We ran vdW-DF2 on ordered Hf₀.₇₅Ti₀.₂₅N (P4/mmm, No. 123) and found that its density of states within about 0.4 eV of the Fermi level is 0.409 states/eV per atom.
We ran DFT (r2SCAN) on Hg substituting for Zn in ZnNiGaO4 (Imma) (1 in 4) and found that its density of states within about 0.4 eV of the Fermi level is 0.181 states/eV per atom, its spin polarisation near the Fermi level is 99.10 %, its net spin moment of the cell is 4 μB and its largest spin moment on one atom is 1.196 μB.
We ran hybrid DFT (HSE06) on Sn substituting for In (site 1 of 3) in Sr5In3 (Fmmm) (1 in 12) and found that its density of states within about 0.4 eV of the Fermi level is 0.751 states/eV per atom.
When Mo on the W site in WMn₄Ru (F4̄3m, No. 216) (substituted fraction x = 1/4) is calculated with DFT-PBEsol (remark: doubtful: the average over energy may be far from the value at the Fermi level itself, and can even change the other way), the density of states within about 0.4 eV of the Fermi level is 1.279 states/eV per atom.